r2SCAN predicts that one H sitting in an O vacancy of amorphous Ga-Zn oxide having Ga:Zn = 5:1 (q = -1, H–Zn = 1.64 Å, H–Ga = 1.76 Å, nearest O at 2.29 Å from H) (remark: a learned potential made the glass; this method's wavenumbers just missed their lab check) has a top harmonic frequency among the H vibrations of 1747 1/cm and a Bader atomic charge of H of -0.47 e. r2SCAN gives H_i in a-In-Zn-O (In:Zn = 1:2) (q = -1, H–In = 1.92 and 2.04 Å, nearest O at 2.55 Å from H) (remark: a learned potential made the glass; this method's wavenumbers just missed their lab check) a top harmonic frequency among the H vibrations of 1249 1/cm and a Bader atomic charge of H of -0.47 e. r2SCAN predicts that an O vacancy holding one H in amorphous InGaZnO4 (charge -1, with H bonded to Zn at 1.58 Å, Zn at 1.90 Å, and 2.32 Å from the nearest O) (remark: a learned potential made the glass; this method's wavenumbers just missed their lab check) has a top harmonic frequency among the H vibrations of 1769 1/cm and a Bader atomic charge of H of -0.44 e. r2SCAN predicts that an O vacancy filled by one H in amorphous In-Ga-Zn oxide, In:Ga:Zn atomic ratio 1:3:6 (charge: +1, H–Zn bonds: 1.77 Å, 1.84 Å, 1.84 Å, H to nearest O: 2.92 Å) (remark: a learned potential made the glass; this method's wavenumbers just missed their lab check) has a top harmonic frequency among the H vibrations of 1204 1/cm and a Bader atomic charge of H of -0.47 e. r2SCAN predicts that interstitial H in amorphous In-Ga-Sn-Zn oxide (In:Ga:Sn:Zn = 2:1:1:2) (-1 charge state, H–Ga bond length 1.55 Å, shortest H···O distance 2.58 Å) (remark: a learned potential made the glass; this method's wavenumbers just missed their lab check) has a top harmonic frequency among the H vibrations of 1950 1/cm and a Bader atomic charge of H of -0.38 e. r2SCAN predicts that H_i in a-In-Ga-O (In:Ga = 2:1) (q = -1, H–In = 1.76 and 2.22 Å, nearest O at 2.16 Å from H) (remark: a learned potential made the glass; this method's wavenumbers just missed their lab check) has a top harmonic frequency among the H vibrations of 1729 1/cm and a Bader atomic charge of H of -0.45 e. r2SCAN gives amorphous indium gallium zinc oxide (In:Ga:Zn = 3:1:1 in atomic ratio) with interstitial hydrogen (q = -1, H–Zn = 1.72 Å, H–In = 1.76 Å, nearest O at 2.22 Å from H) (remark: a learned potential made the glass; this method's wavenumbers just missed their lab check) a top harmonic frequency among the H vibrations of 1832 1/cm and a Bader atomic charge of H of -0.41 e. r2SCAN predicts that single hydrogen atom at an oxygen vacancy site in a-In2O3 (q = +1, H–In = 1.85 and 1.89 Å, nearest O at 2.66 Å from H) (remark: a learned potential made the glass; this method's wavenumbers just missed their lab check) has a top harmonic frequency among the H vibrations of 1570 1/cm and a Bader atomic charge of H of -0.44 e. r2SCAN gives an O vacancy filled by one H in amorphous In-Ga-Zn oxide, In:Ga:Zn atomic ratio 1:3:2 (-1 charge state, H–Zn bond length 1.57 Å, shortest H···O distance 2.73 Å) (remark: a learned potential made the glass; this method's wavenumbers just missed their lab check) a top harmonic frequency among the H vibrations of 1672 1/cm and a Bader atomic charge of H of -0.43 e. r2SCAN predicts that an O vacancy filled by one H in amorphous In-Ga-Zn oxide, In:Ga:Zn atomic ratio 2:1:2 (q = +1, H–Ga = 1.61 Å, H–Zn = 1.86 Å, nearest O at 2.78 Å from H) (remark: a learned potential made the glass; this method's wavenumbers just missed their lab check) has a top harmonic frequency among the H vibrations of 1739 1/cm and a Bader atomic charge of H of -0.43 e. r2SCAN gives H_i in a-In-Ga-O (In:Ga = 1:5) (-1 charge state, H–Ga bond length 1.57 Å, shortest H···O distance 2.44 Å) (remark: a learned potential made the glass; this method's wavenumbers just missed their lab check) a top harmonic frequency among the H vibrations of 1847 1/cm and a Bader atomic charge of H of -0.44 e. r2SCAN gives an O vacancy filled by one H in amorphous In-Ga-Zn oxide, In:Ga:Zn atomic ratio 10:1:1 (q = +1, H–In = 1.94 and 1.96 Å, nearest O at 2.55 Å from H) (remark: a learned potential made the glass; this method's wavenumbers just missed their lab check) a top harmonic frequency among the H vibrations of 1306 1/cm and a Bader atomic charge of H of -0.45 e. r2SCAN gives one H sitting in an O vacancy of amorphous In-Ga oxide having In:Ga = 1:2 (q = +1, H–Ga = 1.66 Å, H–In = 1.97 Å, nearest O at 2.61 Å from H) (remark: a learned potential made the glass; this method's wavenumbers just missed their lab check) a top harmonic frequency among the H vibrations of 1627 1/cm and a Bader atomic charge of H of -0.47 e. r2SCAN gives an O vacancy filled by one H in amorphous In-Ga-Zn oxide, In:Ga:Zn atomic ratio 4:1:1 (q = -1, H–In = 1.82 and 1.82 Å, nearest O at 2.45 Å from H) (remark: a learned potential made the glass; this method's wavenumbers just missed their lab check) a top harmonic frequency among the H vibrations of 1799 1/cm and a Bader atomic charge of H of -0.42 e. r2SCAN gives amorphous indium gallium zinc oxide (In:Ga:Zn = 5:1:6 in atomic ratio) with interstitial hydrogen (q = -1, H–Zn = 1.65 and 1.69 Å, nearest O at 2.47 Å from H) (remark: a learned potential made the glass; this method's wavenumbers just missed their lab check) a top harmonic frequency among the H vibrations of 1517 1/cm and a Bader atomic charge of H of -0.41 e. r2SCAN predicts that amorphous indium gallium zinc oxide (In:Ga:Zn = 1:2:1 in atomic ratio) with interstitial hydrogen (-1 charge state, H–Ga bond length 1.61 Å, shortest H···O distance 2.58 Å) (remark: a learned potential made the glass; this method's wavenumbers just missed their lab check) has a top harmonic frequency among the H vibrations of 1706 1/cm and a Bader atomic charge of H of -0.44 e. r2SCAN predicts that H_i in a-In-Zn-O (In:Zn = 1:3) (q = -1, H–Zn = 1.65 and 1.77 Å, nearest O at 2.38 Å from H) (remark: a learned potential made the glass; this method's wavenumbers just missed their lab check) has a top harmonic frequency among the H vibrations of 1622 1/cm and a Bader atomic charge of H of -0.44 e. r2SCAN gives an O vacancy filled by one H in amorphous In-Ga-Zn oxide, In:Ga:Zn atomic ratio 2:3:1 (q = +1, H–Ga = 1.68 Å, H–In = 2.00 Å, nearest O at 2.42 Å from H) (remark: a learned potential made the glass; this method's wavenumbers just missed their lab check) a top harmonic frequency among the H vibrations of 1484 1/cm and a Bader atomic charge of H of -0.48 e. r2SCAN gives an O vacancy holding one H in amorphous Ga2O3 (charge -1, with H bonded to Ga at 1.64 Å, Ga at 2.13 Å, and 2.48 Å from the nearest O) (remark: a learned potential made the glass; this method's wavenumbers just missed their lab check) a top harmonic frequency among the H vibrations of 1586 1/cm and a Bader atomic charge of H of -0.50 e. r2SCAN predicts that amorphous indium gallium zinc oxide (In:Ga:Zn = 4:2:3 in atomic ratio) with interstitial hydrogen (-1 charge state, H–In bond length 1.80 Å, shortest H···O distance 2.54 Å) (remark: a learned potential made the glass; this method's wavenumbers just missed their lab check) has a top harmonic frequency among the H vibrations of 1546 1/cm and a Bader atomic charge of H of -0.43 e. r2SCAN predicts that interstitial H in amorphous Ga-Zn oxide (Ga:Zn = 2:1) (charge -1, with H bonded to Ga at 1.56 Å, and 2.58 Å from the nearest O) (remark: a learned potential made the glass; this method's wavenumbers just missed their lab check) has a top harmonic frequency among the H vibrations of 1931 1/cm and a Bader atomic charge of H of -0.40 e. r2SCAN gives H_i in a-In-Zn-O (In:Zn = 5:1) (q = -1, H–In = 1.82 and 1.90 Å, nearest O at 2.50 Å from H) (remark: a learned potential made the glass; this method's wavenumbers just missed their lab check) a top harmonic frequency among the H vibrations of 1666 1/cm and a Bader atomic charge of H of -0.44 e. r2SCAN gives amorphous indium gallium zinc oxide (In:Ga:Zn = 3:1:2 in atomic ratio) with interstitial hydrogen (q = -1, H–In = 1.82 and 1.92 Å, nearest O at 2.74 Å from H) (remark: a learned potential made the glass; this method's wavenumbers just missed their lab check) a top harmonic frequency among the H vibrations of 1677 1/cm and a Bader atomic charge of H of -0.44 e. r2SCAN gives H_i in a-In-Zn-O (In:Zn = 2:1) (-1 charge state, H–Zn bond length 1.64 Å, shortest H···O distance 2.69 Å) (remark: a learned potential made the glass; this method's wavenumbers just missed their lab check) a top harmonic frequency among the H vibrations of 1438 1/cm and a Bader atomic charge of H of -0.45 e. r2SCAN gives an O vacancy filled by one H in amorphous In-Ga-Zn oxide, In:Ga:Zn atomic ratio 1:1:4 (charge: -1, H–Zn bonds: 1.62 Å, 1.80 Å, 2.23 Å, H to nearest O: 2.46 Å) (remark: a learned potential made the glass; this method's wavenumbers just missed their lab check) a top harmonic frequency among the H vibrations of 1608 1/cm and a Bader atomic charge of H of -0.45 e. r2SCAN predicts that interstitial H in amorphous In-Ga oxide (In:Ga = 1:1) (charge -1, with H bonded to Ga at 1.69 Å, In at 2.03 Å, and 2.48 Å from the nearest O) (remark: a learned potential made the glass; this method's wavenumbers just missed their lab check) has a top harmonic frequency among the H vibrations of 1571 1/cm and a Bader atomic charge of H of -0.49 e. r2SCAN gives one H sitting in an O vacancy of amorphous In-Zn oxide having In:Zn = 1:5 (q = +1, H–Zn = 1.68 Å, H–In = 2.21 Å, nearest O at 2.59 Å from H) (remark: a learned potential made the glass; this method's wavenumbers just missed their lab check) a top harmonic frequency among the H vibrations of 1425 1/cm and a Bader atomic charge of H of -0.49 e. r2SCAN predicts that H_i in a-In-Ga-O (In:Ga = 3:1) (q = -1, H–In = 1.89 and 1.97 Å, nearest O at 2.52 Å from H) (remark: a learned potential made the glass; this method's wavenumbers just missed their lab check) has a top harmonic frequency among the H vibrations of 1484 1/cm and a Bader atomic charge of H of -0.46 e. r2SCAN predicts that interstitial H in amorphous In-Ga-Zn oxide (In:Ga:Zn = 2:1:3) (charge -1, with H bonded to Zn at 1.67 Å, In at 1.96 Å, and 2.57 Å from the nearest O) (remark: a learned potential made the glass; this method's wavenumbers just missed their lab check) has a top harmonic frequency among the H vibrations of 1561 1/cm and a Bader atomic charge of H of -0.47 e. r2SCAN predicts that an O vacancy holding one H in amorphous In-Ga-Zn oxide (In:Ga:Zn = 3:2:1) (charge -1, with H bonded to In at 1.77 Å, Zn at 1.99 Å, and 2.53 Å from the nearest O) (remark: a learned potential made the glass; this method's wavenumbers just missed their lab check) has a top harmonic frequency among the H vibrations of 1606 1/cm and a Bader atomic charge of H of -0.39 e. r2SCAN gives amorphous indium gallium zinc oxide (In:Ga:Zn = 2:1:1 in atomic ratio) with interstitial hydrogen (q = -1, H–Zn = 1.68 and 1.69 Å, nearest O at 2.56 Å from H) (remark: a learned potential made the glass; this method's wavenumbers just missed their lab check) a top harmonic frequency among the H vibrations of 1672 1/cm and a Bader atomic charge of H of -0.46 e. r2SCAN gives one H sitting in an O vacancy of amorphous In-Sn oxide having In:Sn = 9:1 (q = -1, H–In = 1.79 and 2.10 Å, nearest O at 2.42 Å from H) (remark: a learned potential made the glass; this method's wavenumbers just missed their lab check) a top harmonic frequency among the H vibrations of 1495 1/cm and a Bader atomic charge of H of -0.40 e.